Simulation summary

LaCoGe3 (I4mm), (100) surface by RPBE → adsorption energy of C by RPBE 2.59 eV, adsorption energy of CH3 by RPBE 0.86 eV, adsorption energy of C less that of CH3 by RPBE 1.73 eV
Tl2ReO5 (P3) by DFT-r2SCAN → net magnetic moment 0.00 μB/atom
LiAlC (#216) by DFT-r2SCAN → binding energy of a hydrogen-like donor 29.4 meV, orbital radius of a hydrogen-like donor 20.3 Å, static permittivity that screens a point charge 11.9
NbMoSb3Se2S2(001) surface (#2) by r2SCAN+D4 → surface energy 0.17 J/m2
tungsten trioxide (#198) by r2SCAN+U → bulk modulus 99 GPa; vs expt.: WO3 (P21/c): bulk modulus = 27 GPa
RuPt3 (R-3m) by DFT-r2SCAN → formation energy 0.01 eV/atom
Er2RhSi3 (#20), neutral Er vacancy, Er-rich by r2SCAN+rVV10 → formation energy 4.54 eV
LiCd5InS7 (#6) by HSEsol → volume 23.7 Å³/atom
K3V5O14 (P31m) by DFT-r2SCAN → bulk modulus 44 GPa
Cs2Ir2P2Cl(001) surface (#139), another cut by r2SCAN+rVV10 → surface energy 0.83 J/m2
BiCuMo3O12 (#14) by DFT-HSE06 → computed band gap 1.68 eV
Li2Si7As6 (C2/m) by r2SCAN+rVV10 → computed band gap 0.74 eV
Tl2Ti2O7 (#227) by DFT-r2SCAN → shear modulus 41 GPa, Young's modulus 114 GPa
Zn3As2Se6(110) surface (#217) by r2SCAN+rVV10 → surface energy 0.56 J/m2
Ca3AlP3 (P63/m), V on Al's site by derived from HSE06, and from the study of a defect (r2SCAN, against HSE06's band edges) → distance of V's acceptor level from the nearer band edge 0.37 eV
LuHf2Re6(01-18) surface (#166) by DFT-r2SCAN → surface energy 2.98 J/m2